Calculated properties

PBEsol ΔSCF on r²SCAN+rVV10 geometries predicts that an N atom (in C6H18HfN3; bonded to 2 C and Hf) of the adsorbed product of the step Hf(NMe2)4 → Hf(NMe2)3* + NMe2* on bare Ta(110) surface (coverage 0.81 per nm²) (remark: its lab check passed, but had no case like this; the product may have lower forms; the hole is probably overscreened in this small cell; a charge-transfer final state, so the main line may lie higher) has a N 1s core-level binding energy relative to E_F (calibrated against one experimental peak) of 398.33 eV.

PBEsol on r²SCAN geometries gives Zr migration by the vacancy mechanism in IrAl (Pm-3m) (on Al's site, paired with a vacancy of Al) (remark: not checked against measurements; activation energies built on it missed their lab check) a 3D migration barrier of 3.14 eV and an energy of the highest solute–vacancy exchange transition state above the lowest-energy solute–vacancy pair of 3.14 eV.

r²SCAN+rVV10 gives the etch step (*Ge)2(*SiH)Ge• + IF5(g) → (*Ge)2(*SiH)GeF + IF4(g) (the dangling bond taking F from IF5) on H-covered Si0.5Ge0.5(100) surface (2×1, 1 H on each dimer atom) (1.22 nm² cell) (remark: one random arrangement of the alloy) a ZPE(TS) − ZPE(adsorbed reactant) of -0.06 eV, a zero-point correction to the barrier measured from the separated reactants of -0.05 eV and a zero-point energy correction to the adsorption energy prior to reaction of 0.01 eV.

DFT-r2SCAN gives the point defect Fe_i in tungsten mononitride (WN) (Pm-3m, cubic) (remark: not checked against measurements) a solution energy of Fe relative to bulk Fe of 0.61 eV.

DFT-HSE06 predicts that La_Zr–Sc_Zr in baddeleyite (zirconia) (charge -1, spin 1/2, about C1 symmetry, nucleus: La with 7 O at 2.25 to 2.48 Å, part of the defect, 2.37 Å from the atom with the most spin) (remark: this charge is never the stable one; the isotropic part lacks core polarization) has a lanthanum-139 principal hyperfine constant closest to zero of 95.7 MHz, a ¹³⁹La A-tensor principal component (intermediate in magnitude) of 96.4 MHz and a principal ¹³⁹La hyperfine coupling of largest magnitude of 200 MHz.

PBEsol on r²SCAN geometries predicts that substitutional In on the Zr site in amorphous Zr41Si11N48 (mean over sites) (remark: not checked against measurements; a learned potential made the glass; some hops differ from the host atom's; sites were chosen for an easy hop of the host's atom) has a binding energy to a neighboring Zr vacancy (positive = attractive) of -0.17 eV.

optB88-vdW//rev-vdW-DF2 predicts that the reaction W(CH3)6* → W(CH2)(CH3)5* + H* on Si-terminated tetragonal WSi2(112) precovered with 14.5 Si per nm² (1.24 nm² cell) (remark: the same calculation in rev-vdW-DF2 missed its lab check on clean surfaces' barriers; the search may have missed a lower arrangement of the layer; a lower path, on which other bonds change too, may exist; the barrier may be too low, as DFT didn't follow the whole path) has a transition-state energy referenced to the vapour-phase reactant of 1.17 eV.

RPBE + harmonic transition-state theory on rescaled r²SCAN geometries and vibrations predicts that Ar migration by the interstitial mechanism in RhSi (Pnma) (at rest Ar takes a site of Si and pushes that atom out, in the fastest direction, along [010]) (remark: not checked against measurements; the small cell strains the interstitial, raising its energy; the small cell strains the saddle, raising its energy; one saddle of the network is mostly a move of host atoms, with an assumed prefactor; a lower path may have been missed; most of the impurity would be trapped at vacancies, so a measured diffusivity would be lower) has a log₁₀ D (D in m²/s) at 100 °C of -24.5, a log₁₀ D (D in m²/s) at 400 °C of -16.7, a log₁₀ D (D in m²/s) at 800 °C of -13.1, a diffusion E_a (local Arrhenius slope, 400 °C) of 1.29 eV and a log10 D_0 (D_0 in m²/s, T = 400 °C) of -7.0.